DFT results

We ran r²SCAN ΔSCF on r²SCAN+rVV10 geometries on a surface Hf atom (bonded to 5 O and N, and to O of the adsorbate; 1.3 Å below the adsorbate-free surface's top heavy atom) beside intact adsorbed H2O2 on aminated m-HfO$_{2}$(001) with 3.8 bridging NH$_{2}$/nm² and 3.8 bridging OH/nm² (surface coverage 0.95 nm⁻²) (remark: its lab check passed, but had no case like this; the surface is metastable, as it has a lower form; its calibration, in a metal, may not carry over; less sure for a transition metal in a compound) and found that its Hf 4f7/2 binding energy (referenced to the vacuum level of the adsorbate-free surface, calibrated to one measured line) is 20.63 eV.